First-principles data

| formula | system | functional | remark | result |
|---|---|---|---|---|
| polar orthorhombic (Pca21) HfO2 with Y on 6.25% of the cation sites, Gd on 6.25% of the cation sites and compensating vacancies on 3.12% of the O sites | stress-free, one quasi-random Hf28Y2Gd2O62 cell, single domain, axis 1 the long one and 3 along the polarization as counted from fluorite | r2SCAN+rVV10 | not checked against measurements | C11 349 GPa; C22 382 GPa; C33 386 GPa; C23 133 GPa; C13 118 GPa; C12 150 GPa |
| wurtzite ZnO with Mg on 16.7% of the cation sites | (0001) film at +1% biaxial strain, one quasi-random Zn40Mg8O48 cell, single domain | r2SCAN meta-GGA | not checked against measurements | C11 205 GPa; C12 119 GPa; C13 106 GPa; C33 188 GPa; C44 43 GPa |
| wurtzite BeO with Zn on 33.3% of the cation sites | stress-free, one quasi-random Be32Zn16O48 cell, single domain | DFT-LDA | not checked against measurements | C11 335 GPa; C12 138 GPa; C13 119 GPa; C33 365 GPa; C44 88 GPa |
| Mg-doped polar orthorhombic Hf0.5Zr0.5O2 (Pca2₁) with Mg on 6.25% of cation sites and charge-compensating vacancies on 3.12% of O sites | film orientation (001), biaxial strain -2%, alloy model: one Hf15Zr15Mg2O62 SQS, domain state: single, tensor axes: 1 = long axis, 3 = P direction from the fluorite reference | DFT-LDA | not checked against measurements | C11 380 GPa; C22 409 GPa; C33 423 GPa; C23 162 GPa; C13 122 GPa; C12 201 GPa |
| polar orthorhombic (Pca21) Hf0.5Zr0.5O2 with Lu on 6.25% of the cation sites and Ta on 6.25% of the cation sites | unstressed, one Hf14Zr14Lu2Ta2O64 special quasi-random structure, single-domain, long axis labelled 1, positive 3 along the polarization relative to the fluorite parent phase | DFT-LDA | not checked against measurements | C11 410 GPa; C22 402 GPa; C33 383 GPa; C23 136 GPa; C13 131 GPa; C12 167 GPa |
| polar orthorhombic (Pca21) HfO2 with Al on 3.12% of the cation sites and V on 3.12% of the cation sites | unstressed, one Hf30AlVO64 special quasi-random structure, single-domain, long axis labelled 1, positive 3 along the polarization relative to the fluorite parent phase | r2SCAN meta-GGA | not checked against measurements | C11 296 GPa; C22 391 GPa; C33 395 GPa; C23 127 GPa; C13 84 GPa; C12 114 GPa |
| polar orthorhombic (Pca21) ZrO2 with Lu on 12.5% of the cation sites and Ta on 12.5% of the cation sites | unstressed, one Zr24Lu4Ta4O64 special quasi-random structure, single-domain, long axis labelled 1, positive 3 along the polarization relative to the fluorite parent phase | r2SCAN meta-GGA | not checked against measurements | C11 321 GPa; C22 374 GPa; C33 365 GPa; C23 121 GPa; C13 91 GPa; C12 122 GPa |
| Gd-doped wurtzite GaN with Gd on 8.33% of cation sites | (0001) growth plane, 0% biaxial strain, one quasi-random Ga44Gd4N48 simulation cell, free of domain walls | DFT (PBEsol) | not checked against measurements | C11 302 GPa; C12 127 GPa; C13 103 GPa; C33 316 GPa; C44 80 GPa |